Computed values

ZrCu2Zn (Fm-3m, cubic), substrate: TiN(001) by r²SCAN -> strain at the best simple match to TiN(001) 2.8 %, strain at the best match to TiN(001) that keeps its symmetry 2.8 %, strain at the best simple match to TiN(001) that keeps its symmetry 2.8 %, smallest cell that fits TiN(001) within 2% 152 Å²